{"compound": "single-layer PtS2 stacked on polar single-layer CuInP2S6", "system": "√3×√3 on 1×1 cells, rotated by 30°, the polar layer strained to fit, as the polar layer's dipole switches from away from PtS2 to toward it", "method": "r²SCAN+rVV10", "remark": "not checked against measurements", "area-normalised change in total energy [meV Å⁻²]": -2.36, "electrostatic potential step change, top minus bottom vacuum [V]": 1.079, "change in ΔE_C (E_C of PtS2 minus E_C of the polar layer) [eV]": -0.693, "change in the average electrostatic potential at the PtS2 atoms relative to that at the polar-layer atoms [V]": 0.606}
{"compound": "single-layer MoS2 stacked on polar single-layer CuInP2Se6", "system": "2×2 on 1×1 cells, the polar layer strained to fit, as the polar layer's dipole switches from away from MoS2 to toward it", "method": "HSE06-D3(BJ) on r²SCAN+rVV10 geometries", "remark": "not checked against measurements; probably too large, from the D3 term", "area-normalised change in total energy [meV Å⁻²]": -3.55}
{"compound": "monolayer H-MoTe2 on a polar monolayer of CuInP2S6", "system": "√3×√3 on 1×1 cells, rotated by 30°, the polar layer strained to fit, as the polar layer's dipole switches from away from H-MoTe2 to toward it", "method": "rev-vdW-DF2", "remark": "not checked against measurements", "area-normalised change in total energy [meV Å⁻²]": -1.49, "electrostatic potential step change, top minus bottom vacuum [V]": 0.904, "change in the valence band offset (H-MoTe2's edge minus the polar layer's) [eV]": -0.394, "change in the conduction band offset (H-MoTe2's edge minus the polar layer's) [eV]": -0.552, "change in the mean electrostatic potential at H-MoTe2's atoms relative to the polar layer's [V]": 0.492}
{"compound": "1L-GaSe on polar 1L-Ga2Se3 (α-In2Se3 type)", "system": "1×1 on 1×1 cells, the polar layer strained to fit, as the polar layer's dipole switches from away from GaSe to toward it", "method": "optB86b-vdW", "remark": "not checked against measurements", "area-normalised change in total energy [meV Å⁻²]": 0.95, "electrostatic potential step change, top minus bottom vacuum [V]": 2.144, "change in valence band offset (GaSe VBM minus polar-layer VBM) [eV]": -1.032, "change in the average electrostatic potential at the GaSe atoms relative to that at the polar-layer atoms [V]": 1.024}
{"compound": "1L-PtSe2 on polar 1L-Ga2S3 (α-In2Se3 type)", "system": "1×1 on 1×1 cells, the polar layer strained to fit, as the polar layer's dipole switches from away from PtSe2 to toward it", "method": "optB86b-vdW", "remark": "not checked against measurements", "area-normalised change in total energy [meV Å⁻²]": 2.21, "electrostatic potential step change, top minus bottom vacuum [V]": 2.435, "change in the average electrostatic potential at the PtSe2 atoms relative to that at the polar-layer atoms [V]": 1.105}
{"compound": "monolayer Bi2Se3 on a polar monolayer of α-In2Se3", "system": "1×1 on 1×1 cells, the polar layer strained to fit, as the polar layer's dipole switches from away from Bi2Se3 to toward it", "method": "HSE06-D3(BJ) on r²SCAN+rVV10 geometries", "remark": "not checked against measurements", "area-normalised change in total energy [meV Å⁻²]": 1.63}
{"compound": "single-layer PtSe2 stacked on polar single-layer CuInP2Se6", "system": "√3×√3 on 1×1 cells, rotated by 30°, the polar layer strained to fit, as the polar layer's dipole switches from away from PtSe2 to toward it", "method": "optB86b-vdW", "remark": "not checked against measurements", "area-normalised change in total energy [meV Å⁻²]": -0.63, "electrostatic potential step change, top minus bottom vacuum [V]": 0.551, "change in valence band offset (PtSe2 VBM minus polar-layer VBM) [eV]": -0.283, "change in the average electrostatic potential at the PtSe2 atoms relative to that at the polar-layer atoms [V]": 0.235}
{"compound": "single-layer WS2 stacked on polar single-layer CuInP2Se6", "system": "2×2 on 1×1 cells, the polar layer strained to fit, as the polar layer's dipole switches from away from WS2 to toward it", "method": "rev-vdW-DF2", "remark": "not checked against measurements", "area-normalised change in total energy [meV Å⁻²]": -1.54, "electrostatic potential step change, top minus bottom vacuum [V]": 0.648, "change in valence band offset (WS2 VBM minus polar-layer VBM) [eV]": -0.295, "change in ΔE_C (E_C of WS2 minus E_C of the polar layer) [eV]": -0.334, "change in the average electrostatic potential at the WS2 atoms relative to that at the polar-layer atoms [V]": 0.314}
{"compound": "single-layer WS2 stacked on polar single-layer CuGaP2Se6", "system": "2×2 on 1×1 cells, the polar layer strained to fit, as the polar layer's dipole switches from away from WS2 to toward it", "method": "rev-vdW-DF2", "remark": "not checked against measurements", "area-normalised change in total energy [meV Å⁻²]": -1.58, "electrostatic potential step change, top minus bottom vacuum [V]": 0.577, "change in valence band offset (WS2 VBM minus polar-layer VBM) [eV]": -0.230, "change in ΔE_C (E_C of WS2 minus E_C of the polar layer) [eV]": -0.298, "change in the average electrostatic potential at the WS2 atoms relative to that at the polar-layer atoms [V]": 0.249}
{"compound": "1L-ZrSe2 on polar 1L-In2S3 (α-In2Se3 type)", "system": "1×1 on 1×1 cells, the polar layer strained to fit, as the polar layer's dipole switches from away from ZrSe2 to toward it", "method": "optB86b-vdW", "remark": "not checked against measurements; rough, as the gap is nearly or fully closed", "area-normalised change in total energy [meV Å⁻²]": 0.79, "change in valence band offset (ZrSe2 VBM minus polar-layer VBM) [eV]": -1.418, "change in the average electrostatic potential at the ZrSe2 atoms relative to that at the polar-layer atoms [V]": 1.372}
{"compound": "monolayer H-MoTe2 on a polar monolayer of α-In2Se3", "system": "2×2 on √3×√3 cells, rotated by 30°, the polar layer strained to fit, as the polar layer's dipole switches from away from H-MoTe2 to toward it", "method": "rev-vdW-DF2", "remark": "not checked against measurements; rough, as the gap is nearly or fully closed", "area-normalised change in total energy [meV Å⁻²]": 1.83, "change in the mean electrostatic potential at H-MoTe2's atoms relative to the polar layer's [V]": 0.773}
{"compound": "1L-SnS2 on polar 1L-Ga2S3 (α-In2Se3 type)", "system": "1×1 on 1×1 cells, the polar layer strained to fit, as the polar layer's dipole switches from away from SnS2 to toward it", "method": "HSE06-D3(BJ) on r²SCAN+rVV10 geometries", "remark": "not checked against measurements", "area-normalised change in total energy [meV Å⁻²]": 0.76, "electrostatic potential step change, top minus bottom vacuum [V]": 3.184}